Experiment gives PtFe (CuAuI type, P4/mmm) an ordered moment of 2.8 μB (for Fe, 300 K, atomically ordered). r²SCAN+rVV10 gives PtFe in P4/mmm an electronic density of states near the Fermi level (within about 0.2 eV) of 0.660 states/eV per atom, a spin polarization ratio near the Fermi energy of -47.34 % and a maximum spin magnetic moment on a single atom of 3.011 μB.

PBE+D3(BJ) predicts that hexagonal GaTe in P63/mmc (remark: doubtful) has an electronic density of states near the Fermi level (within about 0.2 eV) of 0.015 states/eV per atom.

GGA-PBEsol gives D022 TaNi3 in I4/mmm (at 6 GPa) an electronic density of states near the Fermi level (within about 0.2 eV) of 0.366 states/eV per atom and a mean Fermi speed of 4.464 10⁵ m/s.

GGA-PBEsol predicts that SbO2 in P4_2/mnm, #136 has an electronic density of states near the Fermi level (within about 0.2 eV) of 0.313 states/eV per atom.

GGA-PBEsol predicts that BaPbNb2O6 (barium lead niobium oxide) in P4/mmm, #123 has an electronic density of states near the Fermi level (within about 0.2 eV) of 0.299 states/eV per atom.

rSCAN predicts that the Al-W-Mo compound Al2WMo in C2/m, #12 (+2% equibiaxial strain in (001)) has an electronic density of states near the Fermi level (within about 0.2 eV) of 0.480 states/eV per atom, a mean Fermi speed of 6.488 10⁵ m/s, an E_strained − E_unstrained of 13.88 meV/atom and a mean biaxial stress (tension positive) of 7.174 GPa.

r²SCAN gives HfTiGe2Si2 in C2, #5 (under uniaxial strain of +1.6% in the [001] direction) an electronic density of states near the Fermi level (within about 0.2 eV) of 0.328 states/eV per atom, an E_strained − E_unstrained of 3.634 meV/atom and a uniaxial normal stress (compression negative) of 4.586 GPa.

GGA-PBE predicts that Ag2PdSn in Pm (on the lattice of Ag2CuSn) has an electronic density of states near the Fermi level (within about 0.2 eV) of 0.386 states/eV per atom.